r2SCAN meta-GGA run on BaPtRuO6 (space group P312), at 600 K (remark: metallic, and in good metals electrons carry most of the heat; the lattice part leaves out scattering by electrons, so may be too high) finished: lattice thermal conductivity along the a axis within a single 100 nm grain = 2.8 W/mK, lattice thermal conductivity κ_L of an individual 100 nm crystallite along the b axis = 2.8 W/mK, c-axis lattice thermal conductivity of a single 100 nm grain = 1.1 W/mK